{"formula": "BaFeCoP2", "sg": "I-4m2", "case": "(100) facet, slab thickness = 3.7 Å", "xc": "DFT-PBEsol", "avg. NN distance r_NN [Å]": 2.346, "slab thickness d between the centres of the outermost atoms [Å]": 3.542, "smallest interatomic separation [Å]": 2.111}
{"formula": "TaNb9", "sg": "P4/mmm", "case": "(101) facet, slab thickness = 12.8 Å", "xc": "DFT (r2SCAN)", "avg. NN distance r_NN [Å]": 2.759, "slab thickness d between the centres of the outermost atoms [Å]": 11.84, "smallest interatomic separation [Å]": 2.671}
{"formula": "CsNiI3", "sg": "P63/mmc", "case": "(10-10) facet, slab thickness = 20.5 Å", "xc": "hybrid DFT (HSE06)", "remark": "not the ground state", "avg. NN distance r_NN [Å]": 3.021, "slab thickness d between the centres of the outermost atoms [Å]": 18.55, "smallest interatomic separation [Å]": 2.741}
{"formula": "Ti4NiAl7", "sg": "Immm", "case": "(001) facet, slab thickness = 12.0 Å", "xc": "DFT (r2SCAN)", "avg. NN distance r_NN [Å]": 2.677, "slab thickness d between the centres of the outermost atoms [Å]": 9.990, "smallest interatomic separation [Å]": 2.651}
{"formula": "As2Se3", "sg": "C2/m", "case": "free-standing 2D crystal, 2-layer", "xc": "r²SCAN+D3(BJ)", "avg. NN distance r_NN [Å]": 2.478, "thickness t measured between outermost atomic centres [Å]": 12.73, "average interlayer spacing [Å]": 6.816}
{"formula": "K2LaO6At", "sg": "Fm-3m", "case": "(110) facet, slab thickness = 6.1 Å", "xc": "hybrid DFT (HSE06)", "avg. NN distance r_NN [Å]": 2.138, "slab thickness d between the centres of the outermost atoms [Å]": 5.283, "smallest interatomic separation [Å]": 1.899}
{"formula": "In2AlSb3", "sg": "Imm2", "case": "(010) surface, 20.3 Å film", "xc": "DFT (r2SCAN)", "avg. NN distance r_NN [Å]": 2.733, "slab thickness d between the centres of the outermost atoms [Å]": 18.55, "smallest interatomic separation [Å]": 2.670}
{"formula": "W2SeTe3", "sg": "Pm", "case": "sheet, 4 layers", "xc": "r²SCAN+D3(BJ)", "avg. NN distance r_NN [Å]": 2.651, "thickness t measured between outermost atomic centres [Å]": 25.18, "average interlayer spacing [Å]": 7.082}
{"formula": "Fe4Co3Pd", "sg": "I4/mmm", "case": "(100) facet, slab thickness = 9.6 Å", "xc": "DFT-PBEsol", "avg. NN distance r_NN [Å]": 2.409, "slab thickness d between the centres of the outermost atoms [Å]": 7.783, "smallest interatomic separation [Å]": 2.344}
{"formula": "TiRu2Pt2Al3", "sg": "P4mm", "case": "(110) facet, slab thickness = 8.7 Å", "xc": "DFT (r2SCAN)", "avg. NN distance r_NN [Å]": 2.535, "slab thickness d between the centres of the outermost atoms [Å]": 6.714, "smallest interatomic separation [Å]": 2.410}
{"formula": "Mg4Au2In", "sg": "R-3m", "case": "(10-11) facet, slab thickness = 4.0 Å", "xc": "DFT (r2SCAN)", "avg. NN distance r_NN [Å]": 2.684, "slab thickness d between the centres of the outermost atoms [Å]": 3.506, "smallest interatomic separation [Å]": 2.612}
{"formula": "Y5Cu4Al", "sg": "P4/mmm", "case": "(110) facet, slab thickness = 7.3 Å", "xc": "DFT (r2SCAN)", "avg. NN distance r_NN [Å]": 2.918, "slab thickness d between the centres of the outermost atoms [Å]": 5.034, "smallest interatomic separation [Å]": 2.772}
{"formula": "GdAuSn", "sg": "P63mc", "case": "(10-10) facet, slab thickness = 4.0 Å", "xc": "DFT-PBEsol", "avg. NN distance r_NN [Å]": 2.814, "slab thickness d between the centres of the outermost atoms [Å]": 3.133, "smallest interatomic separation [Å]": 2.707}
{"formula": "ZrBi", "sg": "P213", "case": "(001) facet, slab thickness = 11.5 Å", "xc": "DFT (r2SCAN)", "avg. NN distance r_NN [Å]": 2.994, "slab thickness d between the centres of the outermost atoms [Å]": 10.38, "smallest interatomic separation [Å]": 2.927}
{"formula": "Sc2ZrN3", "sg": "Immm", "case": "(001) surface, 4.8 Å film", "xc": "DFT (r2SCAN)", "avg. NN distance r_NN [Å]": 2.202, "slab thickness d between the centres of the outermost atoms [Å]": 3.058, "smallest interatomic separation [Å]": 2.189}
{"formula": "ZnCN2", "sg": "R-3m", "case": "(11-20) surface, 9.7 Å film", "xc": "hybrid DFT (HSE06)", "avg. NN distance r_NN [Å]": 1.438, "slab thickness d between the centres of the outermost atoms [Å]": 8.320, "smallest interatomic separation [Å]": 1.220}